Calculated properties

We ran DFT-PBEsol on Au5Pb (space group R32) and found that its K0 is 131 GPa.